| Formula | System | Method | Remark | Result |
|---|---|---|---|---|
| amorphous In-Zn oxide (In:Zn = 1:3) | O atom (bonded to 2 In and 2 Zn at 1.98 to 2.23 Å), defect-free, quenched sample 7 | r²SCAN | such values missed their lab check; a learned potential made the glass | quadrupole coupling C_Q of ¹⁷O 2.03 MHz; field-gradient asymmetry η 0.48 |
| amorphous In-Ga-Zn-O (In:Ga:Zn = 1:3:6) | O atom (bonded to 2 In and 2 Zn; 3.80 Å from the defect) at an O vacancy holding one H (charge -1; as H on metal; the missing O was bonded to 3 In and 1 Zn; nearest metals In at 2.1 Å, Zn at 2.3 Å, In at 2.4 Å, In at 2.4 Å and In at 3.1 Å) | r²SCAN | such values missed their lab check; a learned potential made the glass; it may ionize in a larger cell; metals trap two of the electrons, and in HSE06 such forms are almost never as stable as charge +1 | quadrupole coupling C_Q of ¹⁷O -1.48 MHz; field-gradient asymmetry η 0.73 |
| amorphous In-Ga-Zn-O (In:Ga:Zn = 5:1:6) | O atom (bonded to 4 Zn; 2.79 Å from the defect) at an O vacancy holding one H (charge +1; as H on metal; the missing O was bonded to 2 In and 2 Zn; nearest metals In at 1.8 Å, In at 2.1 Å, Zn at 2.4 Å, Zn at 2.7 Å and Zn at 2.9 Å) | HSE06 on r2SCAN geometries | such values missed their lab check; a learned potential made the glass; includes a lasting rearrangement of the glass | quadrupole coupling C_Q of ¹⁷O 1.85 MHz |
| non-crystalline Ga-Zn oxide of metal composition Ga:Zn = 1:5 | O atom (bonded to 2 Ga and 1 Zn; 3.42 Å from the defect) at interstitial H (charge -1; as a hydroxyl; nearest metals Zn at 2.3 Å, Zn at 2.4 Å, Zn at 2.5 Å, Ga at 2.5 Å and Zn at 2.7 Å) | HSE06 on r2SCAN geometries | such values missed their lab check; a learned potential made the glass; metals trap two of the electrons, and in HSE06 such forms are almost never as stable as charge +1; includes a lasting rearrangement of the glass | quadrupole coupling C_Q of ¹⁷O 5.96 MHz |
| amorphous In-Ga-Zn-O (In:Ga:Zn = 1:2:1) | O atom (bonded to 1 In and 2 Ga; 2.96 Å from the defect) at an O vacancy holding one H (charge -1; as H on metal; the missing O was bonded to 1 In and 2 Ga; nearest metals Ga at 1.9 Å, Ga at 1.9 Å, Zn at 3.0 Å, Ga at 3.1 Å and Ga at 3.2 Å) | LAK on r2SCAN geometries | such values missed their lab check; a learned potential made the glass; it may ionize in a larger cell; metals trap two of the electrons, and in HSE06 such forms are almost never as stable as charge +1; includes a lasting rearrangement of the glass | quadrupole coupling C_Q of ¹⁷O 5.60 MHz |
| non-crystalline In-Zn oxide of metal composition In:Zn = 1:5 | O atom (bonded to 1 In and 3 Zn; 3.55 Å from the defect) at interstitial H (charge -1; as a hydroxyl; nearest metals Zn at 2.4 Å, Zn at 2.4 Å, Zn at 2.5 Å, Zn at 2.6 Å and Zn at 2.6 Å) | HSE06 on r2SCAN geometries | such values missed their lab check; a learned potential made the glass; it may ionize in a larger cell; metals trap two of the electrons, and in HSE06 such forms are almost never as stable as charge +1; includes a lasting rearrangement of the glass | quadrupole coupling C_Q of ¹⁷O 2.65 MHz |
| amorphous In-Ga-Zn-O (In:Ga:Zn = 1:3:2) | O atom (bonded to 1 In and 2 Ga; to 1 In, 1 Ga and 2 Zn without the defect; 1.59 Å from the defect) at an O vacancy (charge +2; the missing O was bonded to 3 Ga; nearest metals Ga at 1.9 Å, Ga at 2.1 Å, Ga at 2.4 Å, Ga at 3.3 Å and Ga at 3.3 Å) | LAK on r2SCAN geometries | such values missed their lab check; a learned potential made the glass; includes a lasting rearrangement of the glass | quadrupole coupling C_Q of ¹⁷O 5.55 MHz |
| amorphous In-Ga oxide (In:Ga = 2:1) | O atom (bonded to 3 In and 1 Ga; 2.57 Å from the defect) at an O vacancy (charge 0; the missing O was bonded to 2 In and 1 Ga; nearest metals Ga at 1.5 Å, In at 1.9 Å, In at 2.4 Å, In at 3.2 Å and Ga at 3.3 Å) | r²SCAN | such values missed their lab check; a learned potential made the glass; the sign means little, as η is near 1 | quadrupole coupling C_Q of ¹⁷O 1.85 MHz; field-gradient asymmetry η 1 |
| non-crystalline Ga-Zn oxide of metal composition Ga:Zn = 1:2 | O atom (neighbours Ga at 1.88 Å (which has 5 O), Zn at 1.97 Å (4 O), Zn at 1.98 Å (3 O), Zn at 1.98 Å (3 O); 2.61 Å from the defect) at an O vacancy (charge 0; the missing O was bonded to 1 Ga and 2 Zn; nearest metals Ga at 1.5 Å, Zn at 1.5 Å, Zn at 2.1 Å, Ga at 3.2 Å and Zn at 3.4 Å) | HSE06 on r2SCAN geometries | such values missed their lab check; a learned potential made the glass | quadrupole coupling C_Q of ¹⁷O 3.15 MHz; field-gradient asymmetry η 0.53 |
| amorphous In<sub>2</sub>O<sub>3</sub> | O atom (bonded to 4 In at 2.08 to 2.33 Å), undefected host, quenched structure no. 5 | r²SCAN | such values missed their lab check; a learned potential made the glass | quadrupole coupling C_Q of ¹⁷O 2.02 MHz; field-gradient asymmetry η 0.50 |
| amorphous In-Ga-Zn-O (In:Ga:Zn = 2:1:3) | O atom (bonded to 1 In, 2 Ga and 1 Zn at 1.93 to 2.18 Å), undefected host, quenched structure no. 4 | r²SCAN | such values missed their lab check; a learned potential made the glass | quadrupole coupling C_Q of ¹⁷O -2.17 MHz; field-gradient asymmetry η 0.39 |
| amorphous In-Ga-Zn-O (In:Ga:Zn = 10:1:1) | O atom (bonded to 4 In; 3.61 Å from the defect) at interstitial H (charge -1; as a hydroxyl; nearest metals Ga at 2.5 Å, In at 2.7 Å, In at 2.9 Å, In at 2.9 Å and In at 2.9 Å) | HSE06 on r2SCAN geometries | such values missed their lab check; a learned potential made the glass; metals trap two of the electrons, and in HSE06 such forms are almost never as stable as charge +1 | quadrupole coupling C_Q of ¹⁷O -2.71 MHz |
| non-crystalline In-Ga oxide of metal composition In:Ga = 1:2 | O atom (bonded to 3 In at 2.06 to 2.15 Å), undefected host, quenched structure no. 5 | r²SCAN | such values missed their lab check; a learned potential made the glass | quadrupole coupling C_Q of ¹⁷O 3.13 MHz; field-gradient asymmetry η 0.52 |
| amorphous In-Ga-Zn-O (In:Ga:Zn = 1:1:4) | O atom (bonded to 4 Zn; 3.09 Å from the defect) at interstitial H (charge -1; as H on metal; nearest metals Zn at 1.9 Å, In at 1.9 Å, Zn at 2.2 Å, Zn at 2.5 Å and Zn at 3.2 Å) | r²SCAN | such values missed their lab check; a learned potential made the glass; usually not the lowest form at this charge; includes a lasting rearrangement of the glass | quadrupole coupling C_Q of ¹⁷O -2.80 MHz; field-gradient asymmetry η 0.42 |
| non-crystalline Ga-Zn oxide of metal composition Ga:Zn = 2:1 | O atom (bonded to 3 Ga; 3.33 Å from the defect) at interstitial H (charge +1; as a hydroxyl; nearest metals Ga at 2.4 Å, Zn at 2.5 Å, Ga at 2.6 Å, Ga at 3.0 Å and Ga at 3.1 Å) | HSE06 on r2SCAN geometries | such values missed their lab check; a learned potential made the glass | quadrupole coupling C_Q of ¹⁷O 6.22 MHz |
| amorphous In-Ga-Zn oxide (In:Ga:Zn = 3:1:1) | O atom (bonded to 4 In; 3.22 Å from the defect) at interstitial H (charge -1; as a hydroxyl; nearest metals Zn at 2.5 Å, Ga at 2.7 Å, In at 2.7 Å, Zn at 2.7 Å and In at 2.9 Å) | LAK on r2SCAN geometries | such values missed their lab check; a learned potential made the glass; it may ionize in a larger cell; metals trap two of the electrons, and in HSE06 such forms are almost never as stable as charge +1 | quadrupole coupling C_Q of ¹⁷O 1.97 MHz |